compound  symmetry  method  remark  calculated electronic band gap [eV]
FrAuSn2  Cmcm, no. 63  HSE06  -  0.00
LaY3Co2  C2/m, no. 12  r2SCAN  -  0.00
Na2SrPuF8  I-4m2  r2SCAN  -  1.79
TlPmMgBr6  P-31c, no. 163  r2SCAN+rVV10  4f levels left out  3.75
Tl3Bi2SbSe6  C2/m, no. 12  HSE06  -  0.30
Al2SnTe  I-42d, no. 122  HSE06  -  1.64
KNa2NiO2  P2_1/c, no. 14  HSE06  -  3.12
K2TlAlF6  R-3, no. 148  HSE06  -  6.29